Computed values

When Ca_i^{0} in Ag8CaZn4 (space group C2/m) (relative to the pure elements, supercell of 26 atoms) is calculated with PET-OMAD-S (machine-learned potential) (remark: doubtful: the cell, or its vacuum, may be too small for this result), the E_form is 2.15 eV.
When a neutral P-on-Ga antisite (site 2 of 4) in Ga4NP3 (space group P3m1) (32-atom cell, from the pure elements) is calculated with r²SCAN, the E_form is 1.76 eV.
We ran HSE on V_Ga^{0} (site 2 of 2) in CaGa4 (space group P-1) (25-atom supercell, Ga-rich conditions) (remark: doubtful: it includes the strain energy of another functional's geometry) and found that its E_form is 0.79 eV.
We ran r2SCAN+SOC on Si_i^{0} in GaLa2Rh3Si4 (space group P-4m2) (relative to the pure elements, supercell of 30 atoms) (remark: doubtful: it includes the strain energy of another functional's geometry) and found that its E_form is 1.49 eV.
When Ga_Fe^{0} (site 3 of 3) in Co4Fe3Ga (space group P4/mmm) (relative to the pure elements, supercell of 32 atoms) is calculated with PET-OMat-S (machine-learned potential), the E_form is -0.25 eV.
When V_Al^{0} in Ag4Al3 (space group R3) (28-atom supercell, Ag-rich conditions) is calculated with LDA (remark: doubtful: it includes the strain energy of another functional's geometry), the E_form is 0.45 eV.
We ran PET-MAD-S 1.6 (machine-learned potential) on V_Sc^{0} in HfIn2Pt4Sc (space group P-6m2) (relative to the pure elements, supercell of 32 atoms) and found that its E_form is 4.35 eV.
When V_Ga^{0} (site 6 of 7) in As3Ga7P4 (space group Cm) (relative to the pure elements, supercell of 42 atoms) is calculated with MACE-MPA-0+D3(BJ) (machine-learned potential), the E_form is 3.05 eV.
We ran r2SCAN+D3(BJ)-ATM on Sr_i^{0} in Pd4SiSr (space group Pmma) (relative to the pure elements, supercell of 24 atoms) (remark: doubtful: it includes the strain energy of another functional's geometry) and found that its E_form is 1.15 eV.
We ran vdW-DF-cx on Ga_P^{0} (site 2 of 3) in As3GaIn5P3 (space group Pm) (relative to the pure elements, supercell of 24 atoms) (remark: doubtful: it includes the strain energy of another functional's geometry) and found that its E_form is 1.71 eV.
We ran LDA on V_La^{0} (14-fold site) in Ga4La3Y (space group P4/mmm) (relative to the pure elements, supercell of 32 atoms) (remark: doubtful: it includes the strain energy of another functional's geometry) and found that its E_form is 2.85 eV.
When Al_Y^{0} (site 2 of 2) in AlN6Sc3Y2 (space group Pm) (relative to the pure elements, supercell of 24 atoms) is calculated with LDA (remark: doubtful: it includes the strain energy of another functional's geometry), the E_form is 2.03 eV.
We ran r²SCAN on Ca_Si^{0} (site 2 of 3) in Ca2Pt3RuSi4 (space group P-4m2) (relative to the pure elements, supercell of 40 atoms) and found that its E_form is 0.69 eV.
We ran r²SCAN on V_As^{0} (site 1 of 2) in ordered GaP0.5As0.5 (space group Pmc2_1) (relative to the pure elements, supercell of 32 atoms) and found that its E_form is 3.54 eV.
We ran LDA on V_Ag^{0} (site 1 of 2) in Ag2CdS4Sn (space group Pm) (relative to the pure elements, supercell of 32 atoms) and found that its E_form is 0.80 eV.
We ran r2SCAN+SOC on C_i^{0} in Al5Ba5In (space group P-6m2) (relative to the pure elements, supercell of 33 atoms) (remark: doubtful: it includes the strain energy of another functional's geometry) and found that its E_form is 1.27 eV.
We ran GGA-PBEsol on a neutral Cu-on-Al antisite (site 1 of 4) in Co3Cu3Al8 (space group P-1) (28-atom cell, from the pure elements) (remark: doubtful: it relaxed to a cell whose proportions differ from the given one's by over 8%) and found that its E_form is 1.18 eV.
When V_Ni^{0} (12-fold site) in InNi5Te (space group P4/mmm) (relative to the pure elements, supercell of 28 atoms) is calculated with r2SCAN+rVV10, the E_form is 0.66 eV.
We ran GGA-PBEsol on a neutral Zn vacancy in CaLa2Zn (space group P4/mmm) (32-atom cell, from the pure elements) and found that its E_form is 1.32 eV.
When V_Sc^{0} in RhScZn4 (space group F-43m) (relative to the pure elements, supercell of 24 atoms) is calculated with r2SCAN+SOC, the E_form is 4.20 eV.
When V_Cl^{0} (site 4 of 5) in Cl5CuLi4 (space group R3m) (relative to the pure elements, supercell of 40 atoms) is calculated with BEEF-vdW, the E_form is 5.02 eV.
We ran HSE on V_N^{0} (next to 5 Hf and 1 Nb) in Hf4N5Nb (space group I4/m) (relative to the pure elements, supercell of 30 atoms) (remark: doubtful: it includes the strain energy of another functional's geometry) and found that its E_form is 3.21 eV.
When Si_C^{0} in CSc3Si (space group Pm-3m) (relative to the pure elements, supercell of 35 atoms) is calculated with optB88-vdW (remark: doubtful: it includes the strain energy of another functional's geometry), the E_form is 4.13 eV.
When Sb_P^{0} in N2PSbTi4 (space group P-6m2) (relative to the pure elements, supercell of 32 atoms) is calculated with GGA-PBEsol, the E_form is 2.29 eV.
We ran OFR2 on V_Ge^{0} in GeSiTa2Ti2 (space group P4mm) (relative to the pure elements, supercell of 24 atoms) (remark: doubtful: it includes the strain energy of another functional's geometry) and found that its E_form is 3.97 eV.
When v_Ga^{0} in GaNi2V (space group P6_3/mmc) (relative to the pure elements, supercell of 32 atoms) is calculated with HSE (remark: doubtful: it includes the strain energy of another functional's geometry), the E_form is 2.99 eV.
We ran HSE on Al_i^{0} in Al7Ba2Zn (space group P-4m2) (relative to the pure elements, supercell of 40 atoms) (remark: doubtful: it includes the strain energy of another functional's geometry) and found that its E_form is 1.49 eV.
When Zr_i^{0} in HfSe8TaZr2 (space group C2/m) (relative to the pure elements, supercell of 24 atoms) is calculated with HSE06+D3(BJ) (remark: doubtful: it includes the strain energy of another functional's geometry), the E_form is -2.31 eV.
We ran GGA-PBEsol on V_In^{0} (site 6 of 6) in GeIn6N8Zn (space group Pm) (relative to the pure elements, supercell of 32 atoms) and found that its E_form is 6.19 eV.
We ran r2SCAN+SOC on a neutral P-on-Ge antisite in Zr2Cu2GeSiP2 (space group P-4m2) (32-atom cell, from the pure elements) (remark: doubtful) and found that its E_form is -0.52 eV.
We ran r²SCAN on V_I^{0} (site 2 of 2) in ClCs2I5Nb (space group I4mm) (relative to the pure elements, supercell of 36 atoms) and found that its E_form is 1.86 eV.
When V_Se^{0} (site 1 of 2) in NbS3SeW (space group P3m1) (relative to the pure elements, supercell of 48 atoms) is calculated with rVV10, the E_form is 2.92 eV.